DFT results

In₂VPO₈ in Amm2 by MS2 (remark: doubtful: it includes the strain energy of another functional's geometry) => mixing enthalpy with respect to Cmcm InVO₄ and Cmcm InPO₄ 15.50 meV atom⁻¹